First-principles data

1. near-interface Si dangling bond backed by three Si, HfSiO₄ on Si(001), 0.5 Å into the Si from interface 2, the lower (001) face of Si against HfSiO4, total charge -1, reaction: Si-H + H in a bond of the channel → bare Si + H2: r2SCAN (remark: one path at one site in one model; the bonds that change differ from those named; the same calculation in HSE06 missed its lab check) energy of the initial state relative to the neutral dangling bond alone, H2 in the gas and an electron at the conduction edge of Si -0.25 eV, energy of the transition state relative to the neutral dangling bond alone, H2 in the gas and an electron at the conduction edge of Si 0.96 eV, energy of the final state relative to the neutral dangling bond alone, H2 in the gas and an electron at the conduction edge of Si 0.03 eV